Computed values

crystal  space group  system  method  remark  isotropic hyperfine parameter a for ²⁷Al [MHz]  b(²⁷Al) = (A$_{∥}$ − A$_{iso}$)/2 [MHz]
wurtzite AlN  P63mc  Hf on Al's site next to Zr on Al's site, charge 0, spin 1, about Cs symmetry, nucleus: Al with 4 N at 1.86 to 1.90 Å, 3.2 Å from the atom with the most spin, mean of 2 alike  r2SCAN on HSE06 geometries  the ground state is unsure; the isotropic part lacks core polarization  3.27  0.41
theta-Al$_{2}$O$_{3}$  -  pair made of an aluminum vacancy and a hafnium-on-aluminum substitution, charge -1, spin 1/2, on the Al site with 4 O at a mean 1.77 Å and the Al site with 6 O at a mean 1.93 Å, about Cs symmetry, nucleus: Al with 6 O at 1.80 to 2.08 Å, part of the defect, 6.32 Å from the atom with the most spin  DD-PBE0 on HSE06 geometries  the isotropic part lacks core polarization  -0.01  0.07